Simulation summary

trigonal CrTiSiC₃ (space group P3m1) was studied in GGA-PBEsol, where its net spin moment equals 0.28 μB/atom.
monoclinic Mn₃FeB₃C (space group Pm) (biaxially strained by +0.8% in the (001) plane) was studied in HSE (remark: doubtful: it relaxed to a cell whose proportions differ from the given one's by over 8%), where its net spin moment equals 1.51 μB/atom.
Within GAM, orthorhombic CrHfCN (space group Imma) is found to have a net spin moment of 0.67 μB/atom.
Within PBEsol+U, SmMn2Sn2 (space group I4/mmm) (on the lattice of SmMn2Ge2) is found to have a net spin moment of 1.78 μB/atom.
1T-vanadium(IV) selenide (under 1 GPa pressure) was studied in AM05+SOC, where its net spin moment equals 0.21 μB/atom.
Within r²SCAN, Sr2Fe3O5 (space group Cmmm) (spins ferromagnetic) is found to have a net spin moment of 1.12 μB/atom.
Within r²SCAN, tetragonal Fe₂Pd₉Bi (space group I4/mmm) (ordered I4/mmm structure with 67% unlike-atom pairs) (remark: not the ground state) is found to have a net spin moment of 0.76 μB/atom.
Within HLE17, trigonal ordered InFeS₀.₅Te₁.₅ (space group P3m1) is found to have a net spin moment of 0.79 μB/atom.
cubic VCrMnGe (space group F4̄3m) was studied in GGA-PBEsol (remark: doubtful), where its net spin moment equals 0.48 μB/atom.
Within LDA+U, MnGeO2 (space group Cmc21) (-2% biaxial strain in the (010) plane) is found to have a net spin moment of 0.00 μB/atom.
Within SCAN+rVV10, cubic NpAl₃ (space group Pm3̄m) (+1.5% [110] uniaxial strain) (remark: not the ground state) is found to have a net spin moment of 1.05 μB/atom.
Within HSE, tetragonal URh₂Si₂ (space group P4/nmm) is found to have a net spin moment of 0.47 μB/atom.